Q: What does vdW-DF3-opt1 give for tetragonal In3Hf12Mg [P4/mmm] (remark: doubtful: it includes the strain energy of another functional's geometry)?
A: The E_form is -0.11 eV per atom.

Task: estimate the r²SCAN result for a two-dimensional structure of monoclinic TiHf2Se2Te4 [C2/m] (1 layer) (remark: doubtful: it includes the strain energy of another functional's geometry).
Answer: E_form -1.08 eV per atom

Q: What does r2SCAN+D3(BJ) give for monoclinic Ga6Te4SeS [Cm]?
A: The E_form is -0.50 eV per atom.

Q: What does r²SCAN give for orthorhombic InAlAu12Pd2 [Cmmm] (remark: doubtful: it includes the strain energy of another functional's geometry)?
A: The E_form is -0.16 eV per atom.

Task: estimate the PET-OMat-S (machine-learned potential) result for orthorhombic InAl4P2Sb3 [Imm2].
Answer: E_form -0.25 eV per atom

Task: estimate the DFT-LDA result for trigonal Al4N2PAs [P3m1] (remark: doubtful: it includes the strain energy of another functional's geometry).
Answer: E_form -0.79 eV per atom

Task: estimate the GGA-PBEsol result for monoclinic BiSbIn6S12 [Pm].
Answer: E_form -0.51 eV per atom

Q: What does GGA-PBEsol give for hexagonal ZnCuBa2 [P63/mmc]?
A: The E_form is -0.11 eV per atom.